Q: What does transition-state theory on optB88-vdW//r²SCAN+rVV10 give for the reaction [C6H6N]* + Si(OH)(OtBu)3 → OH* + [C6H6N]Si(OtBu)3* (Si(OH)(OtBu)3 = tris(tert-butoxy)(hydroxy)silane) at a full inhibitor layer of aniline (bound by aniline → C6H6N* + ½ H2; 2.6 per nm²), less one molecule per cell, on bare Mo(110) (1.54 nm² cell, gas at 10 Pa) (remark: not checked against measurements; with estimated vibrations)?
A: The Arrhenius activation energy at 250 °C, relative to the adsorbed state is 1.30 eV, the log10 of the first-order rate constant for reaction of the adsorbed species, in s⁻¹, at 250 °C is -0.3, the log10 of the back-reaction rate constant in s⁻¹ at 250 °C is 1.0 and the log10 of the forward rate per site in s⁻¹ at 250 °C, ignoring the reverse reaction is -1.7.

Q: What does optB88-vdW//r²SCAN+rVV10 give for the reaction HfCl4 → HfCl3* + Cl* at a full inhibitor layer of aniline (bound by aniline → C6H6N* + ½ H2; 2.7 per nm²) on pristine W(110) (slab cell with a surface area of 1.48 nm²) (remark: not checked against measurements; from a constrained structure, not a true saddle; the top may be a constrained point on the way into the layer)?
A: The transition-state level, with the zero of energy at the separated reactants is -0.63 eV and the change in transition-state energy due to the inhibitor (inhibited − uninhibited, most favorable site on each) is 1.81 eV.